rev-vdW-DF2 predicts that gaseous Ru(C5H5)2 (from the crystal with space group Pnma, 4 formula units per primitive cell) has a total dipole moment μ_tot of 0.00 D, a minimum harmonic wave number of 35 cm^-1 and an average length of the Ru–C bonds of 2.183 Å. LAK on r2SCAN geometries gives an O atom (bonded to 1 In and 3 Zn; 2.88 Å from the defect) at an O vacancy holding one H (charge -1; as H on metal; the missing O was bonded to 1 Ga and 2 Zn; nearest metals Zn at 1.9 Å, Ga at 2.0 Å, Zn at 2.1 Å, Ga at 2.6 Å and Zn at 2.9 Å) in glassy InGaZnO₄ (remark: such values missed their lab check; a learned potential made the glass; metals trap two of the electrons, and in HSE06 such forms are almost never as stable as charge +1; includes a lasting rearrangement of the glass) a ¹⁷O quadrupolar coupling constant C_Q of -2.03 MHz. DFT (r2SCAN) gives palladium (Pd) (Fm3̄m, No. 225) (under (111)[11̄0] shear, all other stress components relaxed) (remark: a lower, probably false magnetic state was set aside) a strain perpendicular to the slip plane at a shear strain of 14% of 0.5 %, a strain perpendicular to the slip plane at a shear strain of 15.8% of 0.6 %, a strain perpendicular to the slip plane at a shear strain of 16.6% of 0.6 %, a strain perpendicular to the slip plane at a shear strain of 17.5% of 0.6 %, a strain perpendicular to the slip plane at a shear strain of 19.2% of 0.6 % and a strain perpendicular to the slip plane at a shear strain of 21% of 0.7 %. ωB97M-V//ωB97X-D3(BJ) predicts that the gas-phase reaction SiCl3(CH2CH2CH3) + Si(OCH3)(OSiH3)3 → SiCl2(OCH3)(CH2CH2CH3) + SiCl(OSiH3)3 (second reactant: a molecular model of a methoxy group; surface modeled: silica) (remark: not checked against measurements) has a ΔrH(298 K) of -5.9 kJ mol⁻¹, a Gibbs free energy of the products relative to the reactants at 100 °C and 1 bar of -6.7 kJ mol⁻¹, a Gibbs free energy of the products relative to the reactants at 200 °C and 1 bar of -6.8 kJ mol⁻¹, a Gibbs free energy of the products relative to the reactants at 300 °C and 1 bar of -6.8 kJ mol⁻¹ and a Gibbs free energy of the products relative to the reactants at 400 °C and 1 bar of -6.8 kJ mol⁻¹. rev-vdW-DF2//r2SCAN+rVV10 predicts that the etch step *Hf + *OH + HF(g) + NH3(g) → *Hf-F + H2O(g) + NH3(g) (HF turning OH into H2O, with NH3 as the proton's relay) on aminated monoclinic HfO2(001), with 3.8 bridging NH2 and 3.8 bridging OH per nm² (1.06 nm² cell) (remark: not checked against measurements; other bonds change too; the barrier may be largely the molecule's release from another site; the surface is metastable, as it has a lower form) has a transition-state energy relative to the adsorbed products of 0.49 eV and an overall activation barrier including product desorption (maximum energy increase from any state to a subsequent one) of 1.33 eV. r2SCAN+rVV10 gives the reaction O-H* + Hf(MeCp)2Me2 → O-Hf(MeCp)Me2* + MeCpH (Hf(MeCp)2Me2 = dimethylbis(methylcyclopentadienyl)hafnium) on amorphous Ta₂O₅ with 4.7×10¹⁴ OH/cm² (cell footprint 1.27 nm²) (remark: one patch of a glass that a learned potential made; the slab has a lower form) a newly formed Hf-O bond length in the product of 1.98 Å. r2SCAN+rVV10 gives the reaction Cl* + AlMe2* → AlMe2Cl (ligand's removal by a reducing agent's fragment; following AlMe2Cl → AlMe2* + Cl*; the grafted Al is bonded to three Ir of the surface) on bare Ir(111) (1.02 nm² cell) (remark: not checked against measurements) an activation barrier of 0.22 eV, an energy barrier of the reverse surface reaction, from adsorbed products of 0.29 eV and an effective energy barrier including the desorption step (largest climb from any state to any later state) of 2.41 eV. DFT (PBEsol) gives polar orthorhombic (Pca21) ZrO2 with Y on 12.5% of the cation sites and compensating vacancies on 3.12% of the O sites, with the dopants filling adjacent cation planes in turn, normal to the polar phase's a axis (stress-free, Zr28Y4O62 cell, single domain, axis 1 the long one and 3 along the polarization as counted from fluorite) (remark: not checked against measurements; the polar phase is strongly distorted) an elastic stiffness C44 of 64 GPa, an elastic stiffness C55 of 59 GPa and an elastic stiffness C66 of 83 GPa. harmonic transition-state theory on rev-vdW-DF2 predicts that the reaction Co(Me-amd)2* → Co(CH3NC(CH2)NCH3)(Me-amd)* + H* on Si-terminated CoSi2(111) (Me-amd: N,N'-dimethylacetamidinate) (remark: this method missed its lab check on barriers) has a 200 °C forward rate constant, log10(k/s⁻¹) of 6.9, a 300 °C forward rate constant, log10(k/s⁻¹) of 7.9, a 400 °C forward rate constant, log10(k/s⁻¹) of 8.5, a log10 of the site-normalized backward rate constant in s⁻¹ at unit coverages, 300 °C of 5.9 and a log10 of the reaction probability per gas-surface collision at 300 °C of 0.0. r2SCAN-D4//PBE0-D3(BJ) gives the gas-phase reaction Si(OEt)4 → SiH(OEt)3 + MeCHO (remark: not checked against measurements) a ΔH_rxn at 298 K of 185.7 kJ mol⁻¹. DFT (r2SCAN) predicts that erbium-doped wurtzite AlN (8.33% of cation sites) (cell and ions relaxed to zero stress, single Al₄₄Er₄N₄₈ SQS cell) has an open-circuit LA velocity along c, vL^D of 9.48 km s⁻¹. B3LYP-D4/C-PCM predicts that the intermediate in the aqueous cleavage of the Ge-O bond of Ge(OH)3-OGe(OH)3 (a cluster model of GeO2) by HO2⁻ (keeping its O-O bond) (3 further explicit waters, etchant at 1 mol/L, associative path; at this point: adduct) has a distance between the central Ge and the leaving O of 1.879 Å.